Calculated properties

Task: estimate the r2SCAN+rVV10 result for HgCd2Se3 (Imm2).
Answer: bulk modulus 54 GPa

Q: What does r2SCAN+rVV10 give for K2TlGdI6 (R3)?
A: The bulk modulus is 13 GPa.

Q: What does r2SCAN+U give for Gd2W3O12 (gadolinium tungstate) (Pbcn)?
A: The bulk modulus is 34 GPa.

Task: estimate the DFT-r2SCAN result for MnAl2Si (P42/mnm).
Answer: bulk modulus 131 GPa

Task: estimate the r2SCAN+rVV10 result for LiPF6 (R-3).
Answer: bulk modulus 30 GPa

Task: estimate the r2SCAN+U result for Mg3Cr2O7 (Cmc21).
Answer: bulk modulus 188 GPa

Task: estimate the r2SCAN+rVV10 result for CdMoO2(PO4) (P21/c).
Answer: bulk modulus 122 GPa

Task: estimate the r2SCAN+rVV10 result for Ba2IrGe (R3m).
Answer: bulk modulus 22 GPa

Task: estimate the DFT-r2SCAN result for Th3Si2 (P4/mbm).
Answer: bulk modulus 92 GPa

Q: What does DFT-r2SCAN give for La2Cd6Sn3 (P-62m)?
A: The bulk modulus is 60 GPa.

Task: estimate the r2SCAN+rVV10 result for Tl3BS3 (P21/m).
Answer: bulk modulus 24 GPa

Task: estimate the r2SCAN+rVV10 result for Nb3SBr4Cl3 (P3m1).
Answer: bulk modulus 32 GPa